Computed values

With WC, we obtain for SrLaPd4As4 (Cmmm) (remark: doubtful: it includes the strain energy of another functional's geometry) a formation energy referenced to the I4/mmm phases of SrPd2As2 and LaPd2As2 of 1.940 meV per atom.